We ran r2SCAN+rVV10 on a shorted capacitor of wurtzite Al0.67Sc0.33N (0001) between Pt(111) electrodes (8 cation planes thick, ordered alloy with zigzag chains of the rarer cation, fcc Pt strained to fit the film, abrupt single-domain model, with Mo in place of the metal of the electrode's first plane at its top interface, polarized toward the top interface) (remark: the same calculation in HSE06 missed its lab check; an electrode reconstructed) and found that its electron barrier height for polarization directed away from the interface is 1.81 eV, its electron barrier height for polarization directed toward the interface is 1.49 eV, its p-type SBH (polarization away from the interface) is 1.43 eV and its Φ<sub>p</sub> (P pointing toward the interface) is 1.74 eV.
When a shorted capacitor of wurtzite Al0.67Sc0.33N (0001) on Pt(111) and under Hf-ended HfN(111) (8 cation planes thick, ordered alloy with zigzag chains of the rarer cation, fcc Pt and rock-salt HfN strained to fit the film, abrupt single-domain model, polarized toward the top interface) is calculated with PBEsol on r2SCAN+rVV10 geometries (remark: the same calculation in HSE06 missed its lab check; a band edge may be pinned at the Fermi level), the electron barrier height for polarization directed away from the interface is 1.36 eV, the electron barrier height for polarization directed toward the interface is 0.18 eV, the p-type SBH (polarization away from the interface) is 1.13 eV and the Φ<sub>p</sub> (P pointing toward the interface) is 2.31 eV.
We ran PBEsol on r2SCAN+rVV10 geometries on (0001)-oriented wurtzite-type Al<sub>0.86</sub>Sc<sub>0.14</sub>N between Mo-terminated MoN(0001) electrodes at zero bias (single-domain ordered alloy film of 8 cation planes, less abundant cation in zigzag chains, atomically sharp contacts to NiAs-type MoN strained to the film) (remark: the same calculation in HSE06 missed its lab check) and found that its electron barrier height for polarization directed away from the interface is 1.23 eV, its electron barrier height for polarization directed toward the interface is 1.79 eV, its p-type SBH (polarization away from the interface) is 2.18 eV and its Φ<sub>p</sub> (P pointing toward the interface) is 1.61 eV.
When a shorted capacitor of wurtzite Al0.67Sc0.33N (0001) between Ti-ended TiN(111) electrodes (8 cation planes thick, ordered alloy with zigzag chains of the rarer cation, rock-salt TiN strained to fit the film, single domain, with 1/3 O added for each outermost cation at its top interface, polarized toward the top interface) is calculated with PBEsol with a finer k-mesh on r2SCAN+rVV10 geometries (remark: the same calculation in HSE06 missed its lab check; the electrode is strained by up to 5.6%), the electron barrier height for polarization directed away from the interface is 0.48 eV, the electron barrier height for polarization directed toward the interface is 1.30 eV, the p-type SBH (polarization away from the interface) is 2.39 eV and the Φ<sub>p</sub> (P pointing toward the interface) is 1.57 eV.